Computed values

LaPt$_{2}$PdSi$_{2}$ [P$\bar{3}$m1] by PBEsol (remark: without LO-TO splitting) => top zone-centre optical mode 326 cm⁻¹
ZrAuCu [P$\bar{6}$m2] by EAM (force field) (remark: without LO-TO splitting) => top zone-centre optical mode 167 cm⁻¹
CdZn2SSe2 [I-4m2] by PBEsol (remark: without LO-TO splitting) => top zone-centre optical mode 283 cm⁻¹
MoBiO4 [Pnc2] by PBEsol (remark: without LO-TO splitting) => top zone-centre optical mode 721 cm⁻¹
YFeIrSi$_{2}$ [I$\bar{4}$m2] by SevenNet-l3i5 (machine-learned potential) (remark: without LO-TO splitting) => top zone-centre optical mode 403 cm⁻¹
Ru$_{3}$Rh$_{3}$Co$_{2}$ [R$\bar{3}$m] by SevenNet-l3i5 (machine-learned potential) (remark: without LO-TO splitting) => top zone-centre optical mode 300 cm⁻¹
CsVSe$_{3}$ [C222$_{1}$] by PBEsol (remark: without LO-TO splitting) => top zone-centre optical mode 377 cm⁻¹
Sr2ZnAl3 [Cm] by PBEsol (remark: without LO-TO splitting) => top zone-centre optical mode 298 cm⁻¹
VW4Si10 [Fmmm] by PBEsol (remark: without LO-TO splitting) => top zone-centre optical mode 444 cm⁻¹
CuAuO$_{2}$ [P6$_{3}$/mmc] by MACE-MPA-0 (machine-learned potential) (remark: without LO-TO splitting) => top zone-centre optical mode 503 cm⁻¹
TaSiP [P4/nmm] by PET-OMat-S (machine-learned potential) (remark: without LO-TO splitting) => top zone-centre optical mode 446 cm⁻¹
Pt$_{2}$Pd$_{5}$ [C2/m] by PET-OMAD-S (machine-learned potential) (remark: without LO-TO splitting) => top zone-centre optical mode 214 cm⁻¹
Fe$_{3}$PtNi$_{3}$ [I4mm] by PET-OMat-S (machine-learned potential) (remark: doubtful: it relaxed to a cell whose proportions differ from the given one's by over 8%; without LO-TO splitting) => top zone-centre optical mode 284 cm⁻¹
Pd$_{5}$S$_{2}$ [C2/c] by PET-OMAD-S (machine-learned potential) (remark: without LO-TO splitting) => top zone-centre optical mode 332 cm⁻¹
TaCo$_{6}$Al$_{5}$ [Cmmm] by EAM (force field) (remark: without LO-TO splitting) => top zone-centre optical mode 322 cm⁻¹
Fe$_{3}$Co$_{5}$ [P3m1] by r²SCAN (remark: doubtful; without LO-TO splitting) => top zone-centre optical mode 324 cm⁻¹
Zr5RuFe4 [P4/mmm] by MACE-MPA-0 (machine-learned potential) (remark: without LO-TO splitting) => top zone-centre optical mode 237 cm⁻¹
Cd$_{4}$ZnTe$_{5}$ [I$\bar{4}$] by PET-OMAD-S (machine-learned potential) (remark: without LO-TO splitting) => top zone-centre optical mode 174 cm⁻¹
Co$_{7}$Ni$_{2}$ [P$\bar{3}$1m] by PBEsol (remark: without LO-TO splitting) => top zone-centre optical mode 280 cm⁻¹
Co$_{3}$PtPd$_{2}$ [C2/m] by PBEsol (remark: without LO-TO splitting) => top zone-centre optical mode 250 cm⁻¹
Nb$_{2}$Ni$_{2}$GeSi [Pmc2$_{1}$] by PBEsol (remark: without LO-TO splitting) => top zone-centre optical mode 418 cm⁻¹
rhombohedral Ga2PdSc4Zn [#166] by SevenNet-0 (machine-learned potential) (remark: without LO-TO splitting) => top zone-centre optical mode 168 cm⁻¹
CuGeNO [Pmc2$_{1}$] by SevenNet-l3i5 (machine-learned potential) (remark: without LO-TO splitting) => top zone-centre optical mode 782 cm⁻¹
Ba$_{2}$CaCu$_{2}$ZnO$_{6}$ [P4/mmm] by SevenNet-l3i5 (machine-learned potential) (remark: without LO-TO splitting) => top zone-centre optical mode 771 cm⁻¹
MgCdZnSe$_{3}$ [P3m1] by PET-OMAD-S (machine-learned potential) (remark: without LO-TO splitting) => top zone-centre optical mode 294 cm⁻¹
Cu$_{7}$Al$_{3}$ [C2/m] by PET-OMat-S (machine-learned potential) (remark: without LO-TO splitting) => top zone-centre optical mode 309 cm⁻¹
LaPtPdIn [P$\bar{6}$m2] by PET-MAD-S 1.6 (machine-learned potential) (remark: without LO-TO splitting) => top zone-centre optical mode 167 cm⁻¹
In$_{4}$SbSe$_{3}$ [I4/mmm] by PBEsol (remark: without LO-TO splitting) => top zone-centre optical mode 159 cm⁻¹
Pd$_{5}$Zn$_{4}$Al [P4/mmm] by PBEsol (remark: without LO-TO splitting) => top zone-centre optical mode 296 cm⁻¹
Ta$_{3}$In [P4/mmm] by PET-OMat-S (machine-learned potential) (remark: without LO-TO splitting) => top zone-centre optical mode 182 cm⁻¹
Ag5F6 [C2/m] by PBEsol (remark: without LO-TO splitting) => top zone-centre optical mode 312 cm⁻¹
CaMg$_{2}$S$_{3}$ [Immm] by PET-OMat-S (machine-learned potential) (remark: without LO-TO splitting) => top zone-centre optical mode 315 cm⁻¹